formula, space group, system, functional, remark, result
YFI2, #194, +3% (11-20) biaxial strain, rVV10, -, theoretical min. direct gap 2.445 eV
Zn6GeO8, #225, -, MVS, -, direction-averaged hole mass m_h (harmonic mean) 0.853 m_0
Re5Ga, Cmmm, -3% biaxial strain in the (100) plane, r2SCAN meta-GGA, -, cell length a 4.120 Å; b-axis lattice constant 10.70 Å; unit cell dimension c 3.886 Å; density ρ 19.40 g/cm3; ⟨d_NN⟩ 2.627 Å; shortest Re–X distance (X in the first shell) 2.616 Å
SrAuSb, P-6m2, -, r2SCAN meta-GGA, -, lowest optical phonon frequency at Γ (imaginary shown as negative) 30.31 cm-1
BSi2Bi, #122, -, M11-L, -, electronic DOS in a window of about ±0.2 eV centered on the Fermi energy 0.064 states/eV per atom
CsVS3, #20, -, DFT (PBEsol), -, V/N 24.7 A^3/atom
BeInAlTeSe3, #1, at a pressure of 3 GPa, DFT (PBEsol), -, V/N 23.7 A^3/atom
Al5P2As3, #44, -, r2SCAN meta-GGA, -, direction-averaged hole mass m_h (harmonic mean) 0.358 m_0
SrCaIn4O8, F-43m, -, DFT (PBEsol), -, theoretical min. direct gap 1.969 eV
MgHg3SeTe3, R3m, +1.6% biaxial strain in the (0001) plane, HISS, -, theoretical min. direct gap 0.519 eV; strain-induced change in total energy 4.309 meV atom⁻¹; average in-plane stress (tensile positive) 1.309 GPa
Ge7Si9, #156, -, HSE06 hybrid DFT, -, theoretical min. direct gap 1.203 eV
Sr2SbCl, R-3m, -, DFT (PBEsol), -, formation energy from the elements -1.55 eV per atom
LaLiOSe, #129, -, SevenNet-l3i5 (machine-learned potential), -, bulk modulus 56 GPa
IrNiIn4, #123, using the IrNiSn4 cell parameters, HSE06 hybrid DFT, -, lowest optical phonon frequency at Γ (imaginary shown as negative) 83.61 cm-1
SrAgBi, #109, at a pressure of 2 GPa, r2SCAN meta-GGA, -, cell length a 4.636 Å; unit cell dimension c 16.85 Å; density ρ 7.419 g/cm3; ⟨d_NN⟩ 3.009 Å; shortest Bi–X distance (X in the first shell) 2.738 Å; longest Bi bond length in the first coordination shell 2.754 Å
WPd4, #139, -, HSE06 hybrid DFT, -, bulk modulus 202 GPa
Y2LaCu, #99, -, DFT-LDA, -, formation energy from the elements -0.03 eV per atom
Zr3Sc2Zn, P4/mmm, -, PET-OMat-S (machine-learned potential), -, lowest optical phonon frequency at Γ (imaginary shown as negative) 74.51 cm-1
La3GeTe2, #164, -, PET-OMAD-S (machine-learned potential), -, bulk modulus 54 GPa
SrZrO2Se, #99, -, TASK, -, CBM effective mass 0.50 m_0
AlPOTeSe2, #1, -, DFT (PBEsol), without LO-TO splitting, top zone-centre optical mode 923 cm-1
TaW2NbP4, #187, -, r²SCAN+SOC, -, electronic DOS in a window of about ±0.2 eV centered on the Fermi energy 0.425 states/eV per atom
In5NP2As2, #160, -, HSE06 hybrid DFT, -, V/N 24.6 A^3/atom
ZrGaTl2, #139, -, HSE06 hybrid DFT, -, bulk modulus 82 GPa